{"formula": "amorphous-phase InGaZnO4", "case": "O vacancy holding one H (charge 0; as H on metal; the missing O was bonded to 1 In, 1 Ga and 1 Zn; nearest metals Ga at 1.8 Å, Zn at 2.1 Å, In at 2.5 Å, Zn at 2.7 Å and Zn at 3.2 Å)", "xc": "HSE06", "remark": "not checked against measurements; a learned potential made the glass; it may ionize in a larger cell", "energy above the average of the two neighbouring charge states (positive values indicate a form that is never stable) [eV]": 0.98}